Within PBEsol, for the best-conducting or the mean polarisation, intermetallic MgPd2Sn2 [P-3m1, no. 164] (wavelength: 633, thickness: 10) (remark: above a zero of ε1 at 1.34 eV that is too damped to count) is found to have a lowest plasmon energy (best-conducting or mean polarization) of 12.06 eV. lithium aluminum nitride (Li8AlN) [P3m1, no. 156] (wavelength: 800, thickness: 10) was studied in r2SCAN, for the best-conducting or the mean polarisation, where its lowest plasmon energy (best-conducting or mean polarization) equals 4.89 eV.